{"formula": "diamond-cubic germanium", "sg": "Fd-3m", "case": "O_Ge, charge state -1, 1 unpaired electron, off-center O, resembling a vacancy-interstitial pair, phonon-carrier scattering neglected", "xc": "r2SCAN + T-matrix and Boltzmann transport", "remark": "this method missed its lab check on dopants that give free carriers; leaves out scattering by the defect's spin or reorientation; rough, as it's largely extrapolated to long waves; rough, as an atom is too loosely held to be harmonic", "300 K lattice thermal conductivity at a defect density of 1E21 cm-3 [W/m·K]": 6.92}
{"formula": "SiH3Cl on hydroxylated α-Al2O3(0001) with 15.3 bridging OH per nm²", "case": "adsorbed without dissociation, 0.73/nm²", "xc": "HSE06-D3//r2SCAN+rVV10", "remark": "not checked against measurements", "ΔE_ads (negative means binding) [eV]": -0.54}
{"formula": "product complex of the gas-phase protolysis Al(CH3CH(CH3)O)(CH3)2 + HI → Al(CH3)2I + CH3CH(CH3)OH", "case": "in the singlet electronic state", "xc": "PBE0-D3(BJ)//ωB97X-D3(BJ)", "remark": "not checked against measurements", "H_rel (298 K, separated reactants as zero) [kJ mol⁻¹]": -126.7}
{"formula": "decomposition of adsorbed SiH2Cl2 to adsorbed SiH2Cl and adsorbed Cl on silicon-terminated C54 TiSi2(111) with 8.8 preadsorbed bromine atoms per square nanometer", "case": "surface cell area 1.36 nm²", "xc": "harmonic transition-state theory on r2SCAN+rVV10//rev-vdW-DF2", "remark": "the same calculation in rev-vdW-DF2 missed its lab check on clean surfaces' barriers; the surface itself rearranges; the layer rearranges into a lower form than its reference; the layer has a lower arrangement that the search missed; counts from the reactant's rearranged layer; the top may be too high, as its layer is in a higher form than the reactant's; the search may have missed a lower arrangement of the layer; may include a further rebuilding of the surface; the layer is metastable; only an estimate, as no saddle converged", "log10(kf/s⁻¹) at 200 °C": -23.3, "log10(kf/s⁻¹) at 300 °C": -17.2, "log10(kf/s⁻¹) at 400 °C": -13.0}
{"formula": "polar orthorhombic ZrO2 (space group 29) with cation-site Sr at 3.12% and compensating O vacancies on 1.56% of the O sublattice", "case": "epitaxially strained to the (001) plane of the polar phase at 0% biaxial strain, in its own lowest-energy orientation, single Zr31SrO63 SQS", "xc": "r2SCAN+rVV10", "mean atomic charge of Sr from Bader analysis [e]": 1.59, "mean atomic charge of Zr from Bader analysis [e]": 2.69, "mean atomic charge of O from Bader analysis [e]": -1.35}
{"formula": "gas-phase reaction Hf(OMe)3(OiPr) → Hf(OMe)2(OiPr) + OMe", "xc": "PBE0-D3(BJ)", "r(Hf-O), leaving ligand, reactant geometry [Å]": 1.916, "total WMBO to the leaving ligand": 0.96, "k_rel (relaxed force constant) of the bond undergoing dissociation [N/m]": 406, "Q_Bader(L), L = leaving ligand, reactant geometry [e]": -0.67, "De to unrelaxed fragments [kJ mol⁻¹]": 504}
{"formula": "Cu", "sg": "Fm-3m", "case": "free-standing 0.62 nm thick (111) film, 3 atomic layers, with 9 N atoms/nm² adsorbed in an ordered layer on the top face", "xc": "PBEsol on rescaled r2SCAN geometries", "remark": "this method missed its lab check on elements' work functions", "work function Φ averaged over both faces [eV]": 5.67}
{"formula": "wurtzite AlN with 12.5% Mg and 12.5% Hf on the cation sublattice", "case": "σ = 0, Al36Mg6Hf6N48 SQS (one configuration), homogeneous P reversal, wurtzite → h-BN-like → inverted wurtzite", "xc": "HSE06 on r2SCAN+rVV10 geometries", "calculated Eg (at the transition state) [eV]": 2.94}
{"formula": "amorphous oxide of Ga and Zn in the atomic ratio 1:5", "case": "O atom (neighbours Ga at 1.86 Å (which has 3 O), Zn at 2.02 Å (4 O), Zn at 2.07 Å (4 O), Zn at 2.10 Å (4 O); 2.69 Å from the defect) at an O vacancy (charge +1; the missing O was bonded to 2 Ga and 1 Zn; nearest metals Ga at 1.8 Å, Ga at 2.0 Å, Zn at 2.6 Å, Zn at 3.0 Å and Zn at 3.4 Å)", "xc": "HSE06 on r2SCAN geometries", "remark": "not checked against measurements; a learned potential made the glass; this form is never the stable one in HSE06", "¹⁷O isotropic hyperfine coupling constant [MHz]": -32.0, "¹⁷O hyperfine tensor eigenvalue closest to zero [MHz]": -22.6, "¹⁷O hyperfine coupling Ayy (intermediate-magnitude principal value) [MHz]": -22.8, "¹⁷O hyperfine principal value (largest in magnitude) [MHz]": -50.6}
{"formula": "monoclinic AlCu(100) surface", "sg": "C2/m", "case": "outer planes as cut: Cu/AlCu/Cu/Al at depths of 0.0/1.1/2.2/2.3 Å, axes: 12.1 × 4.1 × 6.9 Å", "xc": "RPBE//rev-vdW-DF2", "remark": "not checked against measurements", "work function φ [eV]": 4.22}
{"formula": "a free-standing (001) film of 6 cation layers cut from brookite (Pbca) TiO2", "case": "indexed on a 9.2 × 5.4 × 5.1 Å cell, with 7 H2O taken up on each face per 50 Å² cell", "xc": "r2SCAN+rVV10", "remark": "not checked against measurements", "⟨M–O⟩ bond length of 2-coordinated surface O atoms [Å]": 1.84, "average Bader charge on surface O atoms bonded to 2 cations [e]": -1.10, "⟨M–O⟩ bond length of 3-coordinated surface O atoms [Å]": 1.96, "average Bader charge on surface O atoms bonded to 3 cations [e]": -1.19, "avg. M–OH bond length (surface OH, bound to 1 cation) [Å]": 1.93, "average Bader charge per surface OH with 1 cation neighbor [e]": -0.63}
{"formula": "amorphous InGaZnO4 with a low mass density of 4.75 g cm⁻³", "case": "O atom (bonded to 2 In, 1 Ga and 1 Zn; 3.26 Å from the defect) at an O vacancy (charge +2; the missing O was bonded to 1 In, 1 Ga and 1 Zn; nearest metals Zn at 2.0 Å, In at 2.3 Å, Ga at 2.9 Å, Zn at 3.2 Å and Ga at 3.3 Å)", "xc": "HSE06 on r2SCAN geometries", "remark": "such values missed their lab check; a learned potential made the glass; the sign means little, as η is near 1", "¹⁷O QCC (C_Q) [MHz]": 1.60}
{"formula": "the reaction Ta(N(CH3)2)(NH3)* → Ta(N(CH3)2)* + NH3* on N-terminated ε-TaN(10-11)", "xc": "harmonic transition-state theory on optB88-vdW//rev-vdW-DF2", "remark": "the same calculation in rev-vdW-DF2 missed its lab check on barriers", "log10(kf/s⁻¹) at 200 °C": 4.6, "log10(kf/s⁻¹) at 300 °C": 6.0, "log10(kf/s⁻¹) at 400 °C": 6.9, "log10 of the backward rate constant in site⁻¹ s⁻¹ at 300 °C and unit coverages": 3.0}
{"formula": "P substituting for Ru at the coincidence interface of RuAl(110) with Ti-terminated TiN(111)", "case": "substituting for Ru 1.5 Å from the interface plane, one solute atom per 1.64 nm², matched at 13:21 surface cells, rotated by 11.3°, TiN strained by 1.7% and -1.2%", "xc": "r2SCAN", "remark": "not checked against measurements; an idealized interface, with no sites tried inside the TiN; the solute has traded sites with a host atom; the solute relaxes over 1 Å off that site", "ΔE_seg from a substitutional site in bulk RuAl (negative = attractive) [eV]": -0.89}
{"formula": "N on O's site in amorphous Ga2O3", "case": "at an O site originally bonded to Ga at 1.90 Å, Ga at 1.90 Å, Ga at 1.98 Å, Fermi level at the conduction band minimum, against ½N2 and ½O2", "xc": "HISS", "remark": "a learned potential made the glass; not checked against measurements, and a related check on crystals missed; one site in one model", "ΔEf (charge +1) [eV]": 7.35, "ΔEf (charge -1) [eV]": 2.94}
{"formula": "gas-phase dissociation SiF(NMe2)2 → Si(NMe2)2 + F", "xc": "B2GP-PLYP-D3(BJ)//ωB97X-D3(BJ)", "remark": "not checked against measurements", "ΔE_diss(0 K) [eV]": 4.67}